[PBEsol] In2 Pt1 (Fm-3m, no. 225), under biaxial strain of +2.4% in the (111) plane, other dimensions fixed: average DOS within approximately ±0.2 eV of the Fermi level = 0.398 states/eV per atom, average Fermi velocity = 10.88 10⁵ m/s, strain energy per atom = 17.17 meV/atom, average in-plane stress (σxx + σyy)/2 (tensile > 0) = 4.959 GPa
[HSE12] Au1 Ni1 Sr1 Zn1 (R3m, no. 160): average DOS within approximately ±0.2 eV of the Fermi level = 0.338 states/eV per atom, average Fermi velocity = 7.552 10⁵ m/s
[WC] Mn2 Pt1 W1 (P4/mmm, no. 123), +1.6% uniaxial deformation along [110]: average DOS within approximately ±0.2 eV of the Fermi level = 0.823 states/eV per atom, average Fermi velocity = 3.627 10⁵ m/s, near-EF spin polarization = -38.46 %, highest spin magnetic moment among all atomic sites = 1.313 Bohr magnetons
[HSE06] La2GaSn (Amm2): average DOS within approximately ±0.2 eV of the Fermi level = 0.791 states/eV per atom, average Fermi velocity = 2.950 10⁵ m/s
[WC] Ag1 Ni1 Ti4 (Cmmm, no. 65): average DOS within approximately ±0.2 eV of the Fermi level = 0.709 states/eV per atom
[r2SCAN] hcp Ag, [11-20]–[0001] shear strain: +0.75%: average DOS within approximately ±0.2 eV of the Fermi level = 0.267 states/eV per atom, average Fermi velocity = 14.26 10⁵ m/s, strain energy per atom = 0.033 meV/atom, shear stress τ = 0.136 GPa
[LDA] Al1 O4 W1 (Cmmm, no. 65), under biaxial strain of +3.6% in the (010) plane, other dimensions fixed: average DOS within approximately ±0.2 eV of the Fermi level = 0.247 states/eV per atom
[PBEsol] C1 Ge3 Si2 (Imm2, no. 44), [010]–[100] shear strain: +1.5%: average DOS within approximately ±0.2 eV of the Fermi level = 0.050 states/eV per atom, strain energy per atom = 0.615 meV/atom, shear stress τ = 0.740 GPa
[r2SCAN] B4N2AsP (Pm), at 1.5 GPa: average DOS within approximately ±0.2 eV of the Fermi level = 0.013 states/eV per atom
[r2SCAN] Al1 Cu1 Hf1 Ni1 (F-43m, no. 216): average DOS within approximately ±0.2 eV of the Fermi level = 0.408 states/eV per atom, average Fermi velocity = 4.327 10⁵ m/s
[HSEsol] Co1 Pt8 (I4/mmm, no. 139), P = 15 GPa: average DOS within approximately ±0.2 eV of the Fermi level = 0.598 states/eV per atom, near-EF spin polarization = 3.70 %, highest spin magnetic moment among all atomic sites = 2.447 Bohr magnetons
[r2SCAN] Cu1 Mg1 Pt1 Sc1 (F-43m, no. 216): average DOS within approximately ±0.2 eV of the Fermi level = 0.535 states/eV per atom, average Fermi velocity = 6.534 10⁵ m/s, direction-averaged Drude plasma frequency = 6.240 eV, ρ0λ averaged over transport directions = 8.902 10⁻¹⁶ Ω m²
[HSE06] Ag1 Cu2 Zn3 (P4/mmm, no. 123) (remark: doubtful: it relaxed to a cell whose proportions differ from the given one's by over 8%): average DOS within approximately ±0.2 eV of the Fermi level = 0.224 states/eV per atom
[PBEsol] Bi2 Br1 O4 Tm1 (P4/mmm, no. 123), biaxially strained by +1.5% in the (001) plane: average DOS within approximately ±0.2 eV of the Fermi level = 0.982 states/eV per atom, near-EF spin polarization = -100 %, highest spin magnetic moment among all atomic sites = 1.781 Bohr magnetons, strain energy per atom = 6.877 meV/atom, average in-plane stress (σxx + σyy)/2 (tensile > 0) = 3.225 GPa
[r2SCAN] Pt1 Ru1 (Pm-3m, no. 221): average DOS within approximately ±0.2 eV of the Fermi level = 1.351 states/eV per atom, average Fermi velocity = 4.227 10⁵ m/s
[r2SCAN] Ge1 Zr1 (Cmcm, no. 63), in the ZrSi lattice: average DOS within approximately ±0.2 eV of the Fermi level = 0.279 states/eV per atom, average Fermi velocity = 4.706 10⁵ m/s